Calculated properties

compound  system  method  remark  energy of the transition state with respect to the separated reactants [eV]  activation barrier relative to the adsorbed state [eV]  reaction energy from the separated reactants to the adsorbed products [eV]
bare Ru(0001) slab  reaction [C2H3O2]* + HfCpCl3 → Cl* + [C2H3O2]Hf(C5H5)Cl2* (HfCpCl3 = trichloro(cyclopentadienyl)hafnium) at a full inhibitor layer of acetic acid (bound by AcOH → C2H3O2* + ½ H2; 7.6 per nm²), less one molecule per cell,, simulation cell cross-section 1.57 nm²  r2SCAN+rVV10  not checked against measurements  0.32  0.76  -1.26